First-principles data

| Formula | Symmetry | Functional | Average distance from the Cd site to its 6 nearest neighbors [Å] |
|---|---|---|---|
| Ta2CdO6 | C2/m, #12 | DFT-r2SCAN | 2.341 |
| ThCdLi2Te4 | P2/m, #10 | DFT-r2SCAN | 3.085 |